r2SCAN+rVV10 predicts that the reaction Ta(NtBu)(NMe2)3 → C10H26N4Ta* + H* (by C-H scission; Ta(NtBu)(NMe2)3 = (tert-butylimido)tris(dimethylamido)tantalum) at a full inhibitor layer of aniline (bound by aniline → C6H6N* + ½ H2; 1.9 per nm²) on Ru (0001), bare (surface cell area 1.57 nm²) has a Bader charge of the reacting Ru atom at the transition state of 0.05 e, a Bader charge of the reacting C atom at the transition state of 0.36 e and a Bader charge of the reacting H atom at the transition state of -0.16 e.